{"compound": "C occupying a Si site at the coincidence-site-lattice Σ5 (310)[001] symmetric tilt boundary in fluorite NiSi2", "system": "substitutional at the most compressed Si site, one solute per 0.92 nm²", "method": "r2SCAN", "remark": "not checked against measurements; the solute relaxes over 1 Å off that site", "segregation energy from substitutional solution in the NiSi2 bulk (negative when the solute is bound) [eV]": 0.28}